| crystal | symmetry | system | functional | remark | result |
|---|---|---|---|---|---|
| Sc2Hf2O7 | Fd-3m | - | SCAN+rVV10 | - | conduction-band effective mass 0.68 mₑ |
| GaAl3N4 | P-43m | +1.5% biaxial strain in the (001) plane, other dimensions held | DFT-r2SCAN | - | mean NN distance 1.918 Å; shortest Al–X distance (X in the first shell) 1.910 Å; distance from aluminum to the furthest atom in its first coordination sphere 1.910 Å |
| MgHgZnSSe2 | Cc | - | DFT-HSE06 | - | average volume per atom 24.9 Å³ per atom |
| Ta8SiGe3 | P422 | - | DFT-HSE06 | without LO-TO splitting | highest Γ-point phonon frequency 410 1/cm |
| ZnGa3 | P-6m2 | using the ZnAl3 cell parameters | DFT-HSE06 | - | lowest zone-center optical phonon frequency (negative if imaginary) -32.27 1/cm |
| LaTeO3F | P-1 | +0.5% uniaxial strain along [100] | DFT (LDA) | - | calculated minimum direct energy gap 3.763 eV |
| ZrSe | P63/mmc | - | DFT-PBEsol | - | average volume per atom 19.3 Å³ per atom |
| Pt2Al3 | R-3m | - | DFT-PBEsol | - | average volume per atom 15.0 Å³ per atom |
| Zn3TeS2 | I2_12_12_1 | biaxial ε∥ = +3%, (001) plane | HISS | - | calculated minimum direct energy gap 2.180 eV |
| Y6BiO12 | R-3 | - | vdW-DF2 | - | average DOS within approximately ±0.4 eV of the Fermi level 0.587 states/eV per atom |
| Hg2Ge2P3Bi | C2 | - | mBEEF | - | average volume per atom 25.0 Å³ per atom |
| MgCuPd2 | P4/mmm | - | DFT-PBEsol | doubtful | average DOS within approximately ±0.2 eV of the Fermi level 0.299 states/eV per atom |
| Ca2Cu | I4/mmm | - | WC+SOC | - | mean Fermi velocity ⟨vF⟩ 4.169 10⁵ m/s |
| Rb2H2Te | C2/c | -0.8% biaxial strain in the (100) plane | DFT-PBEsol | - | lowest zone-center optical phonon frequency (negative if imaginary) -103.6 1/cm; relative permittivity εr (electronic contribution, averaged over directions) 3.667; static refractive index n(0) averaged over directions 1.915 |
| CsMgInBr2Cl4 | C2 | - | PET-OMat-S (machine-learned potential) | - | lowest zone-center optical phonon frequency (negative if imaginary) 31.01 1/cm |
| Zr3N2 | R-3m | +1.2% [1-100] uniaxial strain | DFT-r2SCAN | without LO-TO splitting | highest Γ-point phonon frequency 476 1/cm |
| C2H3AgClN | P2_1/m | - | rVV10 | - | lowest zone-center optical phonon frequency (negative if imaginary) 23.97 1/cm |
| Ga2Al2N3Sb | Cmm2 | - | DFT-r2SCAN | - | D_calc 5.092 g/cc; mean NN distance 2.049 Å; unit-cell edge length a 6.737 Å; length of lattice vector b 7.065 Å; c 4.895 Å; average nearest-neighbor distance at the 4-coordinate Sb site 2.437 Å |
| YIrNiP2 | I-4m2 | - | DFT (LDA) | - | average DOS within approximately ±0.2 eV of the Fermi level 0.619 states/eV per atom |
| NbRuSi | P-6m2 | biaxial ε∥ = +1%, (10-10) plane | BLYP | - | average volume per atom 15.9 Å³ per atom |
| Ta2NbRu | Fm-3m | - | DFT-r2SCAN | - | EPC constant λ 0.297; conduction-electron mean free path at 300 K 10.38 nm |
| HfAu | P4/nmm | using the TaAu cell parameters | DFT-HSE06 | - | calculated band gap 0.00 eV |
| Rh5Ir | P4/mmm | - | rSCAN | - | average volume per atom 13.8 Å³ per atom |
| MgCu2Zn | P4/mmm | - | r²SCAN+SOC | - | heat of formation -0.07 eV atom⁻¹ |